Calculated properties

compound	space group	system	measured	theory	vacuum work function [eV]
(11-22)-oriented Zr5Ir3 surface	P6122	-	-	r²SCAN	3.83
(112)-oriented LiNi2Ga surface	I4/mmm	no spin	-	r²SCAN	4.11
(011)-oriented NiGeSb surface	Pbca	no spin	-	r²SCAN	4.69
(11-2)-oriented Sc3N2 surface	C2/m	-	-	r²SCAN	2.55
Rh6CuGa5	Cmmm	(132) surface	-	r²SCAN	4.78
(0001)-oriented Zr5CdBi3 surface	P63/mcm	-	-	r²SCAN	3.34
(111)-oriented fcc strontium surface	-	-	Sr (fcc, Fm-3m): work function 2.59 eV	r²SCAN	2.69
(110)-oriented Pd4B surface	C2/c	-	-	RPBE	4.49
(011)-oriented trinickel boride surface	Pnma	no spin	-	r2SCAN+rVV10	4.89
(001)-oriented Ta3Te2 surface	I4/mmm	-	-	vdW-DF-cx	3.86
(112)-oriented YIrAl surface	Pnma	-	-	r²SCAN	3.68
(021)-oriented scandium digermanide surface	Cmcm	-	-	r2SCAN+rVV10	4.76